Simulation summary

Task: estimate the r2SCAN+rVV10 result for rhombohedral BaTe (#166).
Answer: calculated minimum direct band gap 1.98 eV

Q: What does HSE06 give for monoclinic La6Sc4Ga3Al2O24B (#5)?
A: The calculated minimum direct band gap is 4.79 eV, the calculated fundamental gap including spin–orbit effects is 4.77 eV, the crystallographic density D_x is 5.33 g/cm³ and the energy above the convex hull of competing phases is 40 meV atom⁻¹.

Task: estimate the r2SCAN result for triclinic Ga2Zn2S5 (#1).
Answer: calculated minimum direct band gap 2.24 eV

Q: What does HSE06 give for cubic Lu2PbS4 (#227)?
A: The calculated minimum direct band gap is 2.77 eV.

Q: What does HSE06 give for cubic PaLaO4 (#227)?
A: The calculated minimum direct band gap is 4.62 eV.

Task: estimate the HSE06 result for triclinic Sn4Pt3PdS4 (#1).
Answer: calculated minimum direct band gap 1.02 eV and calculated fundamental gap including spin–orbit effects 0.83 eV

Q: What does HSE06 give for monoclinic W2Cu3Rb3S7 (#4)?
A: The calculated minimum direct band gap is 0.36 eV and the calculated fundamental gap including spin–orbit effects is 0.35 eV.

Task: estimate the HSE06 result for InCl (F-43m).
Answer: calculated minimum direct band gap 3.06 eV

Task: estimate the HSE06 result for orthorhombic VNb2Li3O6 (#63).
Answer: calculated minimum direct band gap 1.89 eV

Q: What does HSE06 give for tetragonal BeAg2SiSe4 (#82)?
A: The calculated minimum direct band gap is 2.48 eV.

Task: estimate the HSE06 result for tetragonal GaHg2CuS4 (#82).
Answer: calculated minimum direct band gap 0.98 eV and calculated fundamental gap including spin–orbit effects 0.97 eV

Task: estimate the HSE06 result for rhombohedral Al4ZnAs4Se (#160).
Answer: calculated minimum direct band gap 2.48 eV and calculated fundamental gap including spin–orbit effects 2.03 eV

Task: estimate the HSE06 result for Mg2RuBr6 (R-3).
Answer: calculated minimum direct band gap 3.35 eV and calculated fundamental gap including spin–orbit effects 3.30 eV

Q: What does HSE06 give for monoclinic CdMg2Te3 (#9)?
A: The calculated minimum direct band gap is 2.71 eV and the calculated fundamental gap including spin–orbit effects is 2.42 eV.

Task: estimate the HSE06 result for Li2SiTeSe2 (Cmc21).
Answer: calculated minimum direct band gap 2.97 eV and calculated fundamental gap including spin–orbit effects 2.68 eV

Task: estimate the r2SCAN+rVV10 result for rhombohedral La2OS2 (#166).
Answer: calculated minimum direct band gap 2.75 eV